Calculations on Ge on Ta's site in amorphous Ta4N (mean over sites) with DFT-r2SCAN (remark: a learned potential made the glass) yield a QB(Ge) of -0.89 e, an atoms-in-molecules (AIM) volume of Ge of 18.9 Å3, a local moment on the Ge atom of 0 μ_B and a minimum interatomic distance to Ge of 2.49 Å.

Calculations on Ge on Zr's site in amorphous Ru50Zr50 (mean over sites) with DFT-r2SCAN (remark: a learned potential made the glass) yield a QB(Ge) of -0.27 e, an atoms-in-molecules (AIM) volume of Ge of 16.5 Å3, a local moment on the Ge atom of 0 μ_B and a minimum interatomic distance to Ge of 2.55 Å.

Calculations on Ge on Al's site in Mo3Al (space group Pm-3n) with DFT-r2SCAN yield a net Bader charge of germanium of -0.67 e, an atomic magnetic moment of germanium of 0 μ_B, a relaxation volume ΔV_rel of -0.4 Å3 and a d_min(Ge-Mo) of 2.76 Å.

With DFT-r2SCAN, we obtain for Ge interstitial in a-Si2N2O (q = +2, ensemble mean over amorphous models, lowest-energy site in each) (remark: a learned potential made the glass; the guest binds to a flaw of the glass in some cells) a QB(Ge) of 1.27 e and a N↑ − N↓ of 0.0 μ_B.

Calculations on vacancy-mediated germanium diffusion in MoN (molybdenum mononitride) (space group Pnma) (substituting for Mo, with an Mo vacancy partner, cell setting b < c < a) with DFT-r2SCAN (remark: a structure wasn't relaxed in its final electronic state) yield a QTAIM charge of Ge in the ground-state configuration of 1.62 e, a m_Ge, lowest-energy state of 0 μ_B, a defect-induced volume change upon relaxation, lowest-energy state of -2.3 Å3 and a shortest Ge-N distance in the lowest-energy state of 1.83 Å.

Calculations on cleavage through a sheet of Ge on Si sites in the (111) plane of Si (elemental silicon) (space group Fd-3m) (Ge at the cleaved surface after relaxation, Ge areal density 3.9 nm⁻², i.e. 1 per 2 in-plane primitive cells, uncharged cell, interlayer spacing 2.36 Å at the cut) with DFT-r2SCAN yield a net Bader charge of germanium of -0.20 e, a d_min(Ge-Si) of 2.349 Å and a Ge height above the topmost host atom of 0.74 Å.

Calculations on a surface Ge atom (bonded to 2 Ge and Si, and to O and Ru of the adsorbate; 2.7 Å below the adsorbate-free surface's top heavy atom) beside reacted RuO4 (split into ORu (on Ge and Si), 2 × O (on Ge and Si) and O (on Si)) on clean p(2×2)-reconstructed Si0.5Ge0.5(100) surface with asymmetric dimers (surface concentration Γ = 0.82 nm⁻²) with r²SCAN on r²SCAN+rVV10 geometries (remark: one random arrangement of the alloy; other products may be lower) yield a Ge Bader charge (ground state) of 0.53 e and a Bader charge on Ge in the core-hole state, including the charge of the hole of 0.34 e.

With DFT-r2SCAN, we obtain for Ge migration by the interstitial mechanism in RuSi (space group Pm-3m) a Bader atomic charge of germanium in the transition-state configuration of -0.48 e, a local magnetic moment on Ge in the transition state of 0 μ_B, a transition-state relaxation volume of 28.3 Å3, a closest Ge-Si contact in the saddle-point configuration of 2.16 Å and a closest Ge-Ru contact in the saddle-point configuration of 2.26 Å.

With DFT-r2SCAN, we obtain for vacancy-mediated germanium diffusion in Nb4N3 (space group I4/mmm) (substituting for Nb, as a complex with a vacant Nb site) a QTAIM charge of Ge in the ground-state configuration of -0.41 e, a m_Ge, lowest-energy state of 0 μ_B, a defect-induced volume change upon relaxation, lowest-energy state of 2.9 Å3, a shortest Ge-Nb distance in the lowest-energy state of 2.42 Å and a shortest Ge-N distance in the lowest-energy state of 3.12 Å.

With DFT-r2SCAN, we obtain for Ge_i migration in TiSi (titanium monosilicide) (space group Pnma) (axes b < c < a) a QTAIM charge of Ge in the ground-state configuration of -1.23 e, a m_Ge, lowest-energy state of 0 μ_B, a defect-induced volume change upon relaxation, lowest-energy state of 19.8 Å3, a shortest Ge-Si distance in the lowest-energy state of 2.45 Å and a shortest Ge-Ti distance in the lowest-energy state of 2.56 Å.